DFT results

CdSc2Se4 in Fd-3m
functional: r2SCAN meta-GGA
shear modulus: 22 GPa
modulus of elasticity: 59 GPa

MgK6I8 in Fm-3m
functional: r2SCAN+rVV10
shear modulus: 7 GPa
modulus of elasticity: 18 GPa

Ni13Pd4PtIn6N4 in Pmm2
functional: r2SCAN meta-GGA
shear modulus: 61 GPa
modulus of elasticity: 164 GPa

Hf4Ge3 in I-43d
functional: r2SCAN meta-GGA
shear modulus: 71 GPa
modulus of elasticity: 183 GPa

Pd2NiTc3 in P2_1/m
functional: r2SCAN meta-GGA
shear modulus: 105 GPa
modulus of elasticity: 276 GPa

CoNi3Ga4 in Im-3m
functional: r2SCAN meta-GGA
shear modulus: 60 GPa
modulus of elasticity: 162 GPa

Ti2Mn2F15 in P2_1
functional: r2SCAN+U+rVV10
shear modulus: 18 GPa
modulus of elasticity: 43 GPa

HfY4N5 in C2/m
functional: r2SCAN meta-GGA
shear modulus: 142 GPa
modulus of elasticity: 339 GPa

Al3In3SiS8 in P222
functional: DFT (PBEsol)
shear modulus: 19 GPa
modulus of elasticity: 47 GPa

Mo3MgS4 in P-1
functional: r2SCAN+rVV10
shear modulus: 45 GPa
modulus of elasticity: 112 GPa

Si7C in P-43m
functional: r2SCAN meta-GGA
shear modulus: 82 GPa
modulus of elasticity: 198 GPa

Pt2Fe4Ca in P4_2/mnm
functional: r2SCAN meta-GGA
shear modulus: 40 GPa
modulus of elasticity: 108 GPa

SnPd4NiSi in P4/mmm
functional: r2SCAN meta-GGA
shear modulus: 67 GPa
modulus of elasticity: 179 GPa

copper(II) chromate (CuCrO4) in P-1
functional: r2SCAN+U+rVV10
shear modulus: 26 GPa
modulus of elasticity: 62 GPa

W4Rb4O13 in P4/mmm
functional: r2SCAN meta-GGA
shear modulus: 57 GPa
modulus of elasticity: 149 GPa

Ce6SiO12 in R-3
functional: r2SCAN meta-GGA
shear modulus: 61 GPa
modulus of elasticity: 162 GPa

CoCrB8 in P2/m
functional: r2SCAN meta-GGA
shear modulus: 218 GPa
modulus of elasticity: 512 GPa

In4Mg3Se9 in C2
functional: r2SCAN+rVV10
shear modulus: 16 GPa
modulus of elasticity: 42 GPa

Rh2InSn2Sb in Fmm2
functional: r2SCAN meta-GGA
shear modulus: 53 GPa
modulus of elasticity: 140 GPa

ordered TaSe0.25S1.75 in P-3m1
functional: r2SCAN+rVV10
shear modulus: 34 GPa
modulus of elasticity: 84 GPa

GaCu3Ni6Si2 in P-3m1
functional: r2SCAN meta-GGA
shear modulus: 79 GPa
modulus of elasticity: 209 GPa

Ti3Te2O12 in P312
functional: r2SCAN meta-GGA
shear modulus: 67 GPa
modulus of elasticity: 172 GPa

tellurium dioxide (TeO2) in P2_12_12_1
functional: r2SCAN+rVV10
shear modulus: 34 GPa
modulus of elasticity: 76 GPa
expt.: TeO2 (amorphous): Young's modulus 50.7 GPa (298 K, ultrasonic); TeO2 (tetragonal, P41212): shear modulus 20.15 GPa (298 K, Hill average from single-crystal constants, ultrasonic pulse)

Ba2La8Al2As2O3 in I4/mmm
functional: r2SCAN+rVV10
shear modulus: 32 GPa
modulus of elasticity: 83 GPa

Cr2Zr2GeO12 in Pbcn
functional: r2SCAN meta-GGA
shear modulus: 25 GPa
modulus of elasticity: 62 GPa

La4O4NF in P2/m
functional: r2SCAN meta-GGA
shear modulus: 41 GPa
modulus of elasticity: 109 GPa

AgAuSe in C2/m
functional: r2SCAN meta-GGA
shear modulus: 9 GPa
modulus of elasticity: 26 GPa

ordered Ge0.075Si0.925C in Cm
functional: r2SCAN+rVV10
shear modulus: 199 GPa
modulus of elasticity: 461 GPa

CsNb6O11B2 in P-3m1
functional: r2SCAN meta-GGA
shear modulus: 31 GPa
modulus of elasticity: 81 GPa

Rh3SrO6 in C2/m
functional: r2SCAN meta-GGA
shear modulus: 52 GPa
modulus of elasticity: 135 GPa

silver indium sulfide (AgInS2) in R-3m
functional: r2SCAN meta-GGA
shear modulus: 20 GPa
modulus of elasticity: 56 GPa

AlTbSi2 in P-3m1
functional: r2SCAN meta-GGA
shear modulus: 43 GPa
modulus of elasticity: 109 GPa